First-principles data

## C₁₄H₁₂N₄O₃ [#2]
r²SCAN+rVV10 results
N 2p PDOS per atom integrated over occupied states: 3.2
band center ε_2p − E_VBM of occupied N states: -4.67 eV

## MgS₁₆Ti₈ [#164]
r²SCAN+rVV10 results
Ti 3d PDOS per atom integrated over occupied states: 2.7
S 3p PDOS per atom integrated over occupied states: 4.6
centroid of the occupied S 3p PDOS (EF = 0): -3.59 eV

## Au₂In₄La₃ [#12]
r²SCAN results
In 5s PDOS per atom integrated over occupied states: 1.1
centroid of the occupied In 5s PDOS (EF = 0): -5.99 eV
In 5p PDOS per atom integrated over occupied states: 2.2
centroid of the occupied In 5p PDOS (EF = 0): -2.43 eV

## AlCu₆ [#148]
r²SCAN results
Cu 3d PDOS per atom integrated over occupied states: 9.8
centroid of the occupied Cu 3d PDOS (EF = 0): -3.15 eV
Al 3p PDOS per atom integrated over occupied states: 2.8
centroid of the occupied Al 3p PDOS (EF = 0): -4.34 eV

## GeO₃Sn [#148]
r²SCAN results
Sn 5s PDOS per atom integrated over occupied states: 1.6
band center ε_5s − E_VBM of occupied Sn states: -4.27 eV
Sn 5p PDOS per atom integrated over occupied states: 1.1
band center ε_5p − E_VBM of occupied Sn states: -3.57 eV
Ge 4s PDOS per atom integrated over occupied states: 0.5
band center ε_4s − E_VBM of occupied Ge states: -9.07 eV

## Cl₄Fr₃Tl [#13]
r²SCAN+rVV10 results
Tl 6s PDOS per atom integrated over occupied states: 2.0
band center ε_6s − E_VBM of occupied Tl states: -3.01 eV
Tl 6p PDOS per atom integrated over occupied states: 0.7
Cl 3p PDOS per atom integrated over occupied states: 5.7
band center ε_3p − E_VBM of occupied Cl states: -1.09 eV

## ordered Ga₀.₅Al₀.₅Bi [#160]
r²SCAN+rVV10 results
Bi 6p PDOS per atom integrated over occupied states: 3.4
centroid of the occupied Bi 6p PDOS (EF = 0): -2.81 eV

## Rh₂SbY [#11]
r²SCAN results
Sb 5p PDOS per atom integrated over occupied states: 3.4
centroid of the occupied Sb 5p PDOS (EF = 0): -4.28 eV

## Dy₄Ga₂₁Ni₁₀ [#12]
r²SCAN results
Ga 4p PDOS per atom integrated over occupied states: 2.2
centroid of the occupied Ga 4p PDOS (EF = 0): -3.84 eV

## Fe₂(C₂O₄)(HPO₄)₂·4H₂O [#14]
r²SCAN+U+rVV10 results
P 3p PDOS per atom integrated over occupied states: 1.1
band center ε_3p − E_VBM of occupied P states: -5.21 eV
O 2p PDOS per atom integrated over occupied states: 5.0
band center ε_2p − E_VBM of occupied O states: -3.35 eV

## TaNi2Te2S [P21/m]
r²SCAN+rVV10 results
Te 5p PDOS per atom integrated over occupied states: 4.2
centroid of the occupied Te 5p PDOS (EF = 0): -3.42 eV
S 3p PDOS per atom integrated over occupied states: 4.5
centroid of the occupied S 3p PDOS (EF = 0): -4.47 eV

## InO₆RhTe [#163]
r²SCAN results
Te 5s PDOS per atom integrated over occupied states: 0.8
band center ε_5s − E_VBM of occupied Te states: -10.56 eV
Te 5p PDOS per atom integrated over occupied states: 1.2
band center ε_5p − E_VBM of occupied Te states: -6.81 eV
O 2p PDOS per atom integrated over occupied states: 4.9
band center ε_2p − E_VBM of occupied O states: -4.07 eV

## AlCaGa₂Pd₄ [#166]
r²SCAN results
Al 3p PDOS per atom integrated over occupied states: 2.0
centroid of the occupied Al 3p PDOS (EF = 0): -4.55 eV

## Ti3ZnAl2 [Cmmm]
r²SCAN results
Ti 3d PDOS per atom integrated over occupied states: 3.0
centroid of the occupied Ti 3d PDOS (EF = 0): -1.79 eV
Zn 3d PDOS per atom integrated over occupied states: 9.9
centroid of the occupied Zn 3d PDOS (EF = 0): -7.42 eV
Al 3p PDOS per atom integrated over occupied states: 2.7
centroid of the occupied Al 3p PDOS (EF = 0): -3.10 eV

## Fe4Ni5Pt [C2/m]
r²SCAN results
Fe 3d PDOS per atom integrated over occupied states: 6.6
centroid of the occupied Fe 3d PDOS (EF = 0): -3.25 eV
Ni 3d PDOS per atom integrated over occupied states: 8.8
centroid of the occupied Ni 3d PDOS (EF = 0): -2.39 eV
Pt 5d PDOS per atom integrated over occupied states: 9.1
centroid of the occupied Pt 5d PDOS (EF = 0): -4.18 eV

## BaCl₆KV [#163]
r²SCAN+U+rVV10 results
K 3p PDOS per atom integrated over occupied states: 6.0
band center ε_3p − E_VBM of occupied K states: -12.03 eV
Ba 5p PDOS per atom integrated over occupied states: 6.0
band center ε_5p − E_VBM of occupied Ba states: -11.42 eV
V 3d PDOS per atom integrated over occupied states: 3.4
band center ε_3d − E_VBM of occupied V states: -1.77 eV

## MnHfF6 [Fm-3m]
r²SCAN+U results
Mn 3d PDOS per atom integrated over occupied states: 5.1
band center ε_3d − E_VBM of occupied Mn states: -1.25 eV
Hf 5d PDOS per atom integrated over occupied states: 1.4
band center ε_5d − E_VBM of occupied Hf states: -5.04 eV
F 2p PDOS per atom integrated over occupied states: 5.6
band center ε_2p − E_VBM of occupied F states: -4.12 eV

## MgGeWO6 [P-31c]
r²SCAN results
Ge 4s PDOS per atom integrated over occupied states: 0.5
band center ε_4s − E_VBM of occupied Ge states: -7.17 eV
Ge 4p PDOS per atom integrated over occupied states: 0.9
band center ε_4p − E_VBM of occupied Ge states: -4.57 eV
W 5d PDOS per atom integrated over occupied states: 3.0
band center ε_5d − E_VBM of occupied W states: -4.17 eV

## B₄MnSc [#191]
r²SCAN results
Sc 3d PDOS per atom integrated over occupied states: 1.9
centroid of the occupied Sc 3d PDOS (EF = 0): -2.86 eV
Mn 3d PDOS per atom integrated over occupied states: 5.6
centroid of the occupied Mn 3d PDOS (EF = 0): -2.93 eV
B 2p PDOS per atom integrated over occupied states: 2.6
centroid of the occupied B 2p PDOS (EF = 0): -4.78 eV

## Br₁₂La₇Re [#148]
r²SCAN+rVV10 results
La 5d PDOS per atom integrated over occupied states: 1.8
centroid of the occupied La 5d PDOS (EF = 0): -3.47 eV
La 4f PDOS per atom integrated over occupied states: 0.2
centroid of the occupied La 4f PDOS (EF = 0): -2.85 eV
Re 5d PDOS per atom integrated over occupied states: 6.0
centroid of the occupied Re 5d PDOS (EF = 0): -1.92 eV

## Er₂InNi₂ [#127]
r²SCAN results
In 5p PDOS per atom integrated over occupied states: 2.4
centroid of the occupied In 5p PDOS (EF = 0): -2.45 eV

## Ga₂Ni₃Zn₂ [#166]
r²SCAN results
Ni 3d PDOS per atom integrated over occupied states: 9.0
centroid of the occupied Ni 3d PDOS (EF = 0): -2.01 eV
Zn 3d PDOS per atom integrated over occupied states: 10
centroid of the occupied Zn 3d PDOS (EF = 0): -7.27 eV
Ga 4s PDOS per atom integrated over occupied states: 1.3
centroid of the occupied Ga 4s PDOS (EF = 0): -7.21 eV

## CsF₆NbRb [#163]
r²SCAN results
F 2p PDOS per atom integrated over occupied states: 5.6
band center ε_2p − E_VBM of occupied F states: -6.36 eV

## Ga₄In₂Zn₃ [#69]
r²SCAN results
Ga 4s PDOS per atom integrated over occupied states: 1.3
centroid of the occupied Ga 4s PDOS (EF = 0): -5.66 eV
Ga 4p PDOS per atom integrated over occupied states: 2.2
centroid of the occupied Ga 4p PDOS (EF = 0): -3.98 eV